Simulation summary

| compound | space group | system | method | remark | result | measured |
|---|---|---|---|---|---|---|
| La2AuAg3 | No. 25 | - | PBEsol | - | bulk modulus 69 GPa | - |
| Ga2Al2As2PSb | P2 | - | PET-OMAD-S (machine-learned potential) | - | longitudinal speed of sound in a polycrystal 5.045 km/s; transverse speed of sound in a polycrystal 2.859 km/s; elastic Debye temperature 330.2 K | - |
| VGaCo2 | No. 123 | - | r²SCAN+SOC | - | density of states within about 0.2 eV of the Fermi level 0.605 states/eV per atom; largest spin moment on one atom 0.972 μB; largest orbital moment on one atom, in size 0.015 μB | - |
| LaAgMgIn4 | No. 123 | - | PET-OMAD-S (machine-learned potential) | without LO-TO splitting | highest zone-center phonon frequency 194 cm-1 | - |
| Ca3AlGa2Si2NbO14 | No. 5 | -0.5% uniaxial strain along [100] | r2SCAN | - | lowest optical phonon at the zone centre (negative if imaginary) 57.31 cm⁻¹; mean electronic relative permittivity 3.291; long-wavelength refractive index (mean over directions) 1.814 | - |
| ordered InP0.4As0.6 | No. 8 | at 6 GPa | r2SCAN | - | volume 25.2 Å³/atom | - |
| SrHOBr | No. 186 | - | PET-OMAD-S (machine-learned potential) | without LO-TO splitting | highest zone-center phonon frequency 3592 cm-1 | - |
| Sr2HfS4 | No. 55 | - | r2SCAN | - | calculated band gap 1.86 eV | - |
| PdIn3 | No. 63 | - | PET-OMat-S (machine-learned potential) | - | bulk modulus 40 GPa | - |
| SrNbF7 | No. 11 | - | HSEsol | - | calculated band gap 6.80 eV | - |
| BaZn2Si | No. 166 | on the lattice of BaCu2Si | r2SCAN | - | resistivity times mean free path, ρλ (in the basal plane) 12.45 10⁻¹⁶ Ω m²; resistivity times mean free path, ρλ (along c) 15.35 10⁻¹⁶ Ω m² | - |
| Ti2NbAl5 | No. 47 | - | HSE06 | without LO-TO splitting | highest zone-center phonon frequency 362 cm-1 | - |
| rutile SnO2 | P42/mnm | -1.5% uniaxial strain along [110] | PBEsol | without LO-TO splitting | highest zone-center phonon frequency 750 cm-1 | unstrained SnO2 (rutile, P42/mnm): highest zone-centre phonon 776 cm⁻¹ (B2g Raman) |
| RbAgBr2 | No. 166 | on the lattice of RbKBr2 | HSE06 | - | calculated smallest direct gap 3.450 eV | - |
| Cu3AsTe4 | I-42m | -2% uniaxial strain along [100] | HISS | - | calculated band gap 0.00 eV | - |
| CsMgAuSe2 | No. 67 | - | PBEsol | - | elastic Debye temperature 140.6 K | - |
| CsMgBeBr5 | No. 1 | - | PBEsol | doubtful | hole mass (harmonic mean over directions) 1.490 m_e | - |
| Cd2I3Cl3 | C2 | +3% biaxial strain in the (001) plane, other dimensions held | HSE06 | - | calculated smallest direct gap 3.579 eV | - |
| CaTlInBr3Cl | Cm | - | optPBE-vdW | doubtful | hole mass (harmonic mean over directions) 1.678 m_e | - |
| Cd3Zn2Se2Te3 | No. 160 | - | r²SCAN+D3(BJ) | - | formation energy -0.60 eV/atom | - |
| TaVCrRu | No. 99 | - | BEEF-vdW | - | formation energy -0.25 eV/atom | - |
| B6P2AsSb3 | No. 156 | - | PET-OMat-S (machine-learned potential) | without LO-TO splitting | highest zone-center phonon frequency 762 cm-1 | - |
| CdN6 | No. 5 | at 10 GPa | r2SCAN | - | density 4.230 g/cm³; mean distance to the nearest neighbour 1.306 Å; change in volume -23.05 % | CdN6 (Pbca) at ambient pressure: density 3.24 g/cm³ |
| In4Ge2TeS | No. 82 | - | PBEsol | - | volume 29.8 Å³/atom | - |
| La2ZnO4 | No. 139 | - | BEEF-vdW | - | lowest optical phonon at the zone centre (negative if imaginary) 104.1 cm⁻¹ | - |
| CsRbK2Au2Sb2 | No. 6 | -1.5% biaxial strain in the (001) plane, other dimensions held | r2SCAN | - | lowest optical phonon at the zone centre (negative if imaginary) 34.68 cm⁻¹; mean electronic relative permittivity 6.646; long-wavelength refractive index (mean over directions) 2.578 | - |
| ordered HgSe0.2Te0.8 | No. 44 | - | HSE06 | - | calculated band gap 0.00 eV | - |
| Li4Ba2Ca2SbAs3 | No. 8 | - | PBEsol | doubtful: it relaxed to a cell whose proportions differ from the given one's by over 8% | bulk modulus 41 GPa | - |
| Ti2Cd | No. 139 | - | HSE06 | without LO-TO splitting | highest zone-center phonon frequency 301 cm-1 | - |
| Cu2NiSiO4 | P2/m | -1.6% uniaxial strain along [001] | LAK | - | net magnetic moment 0.25 μB/atom | - |
| NbTa2W3 | No. 123 | - | r²SCAN+SOC | - | density of states within about 0.2 eV of the Fermi level 0.744 states/eV per atom | - |
| GaB2P3 | No. 156 | - | WC | - | formation energy -0.18 eV/atom | - |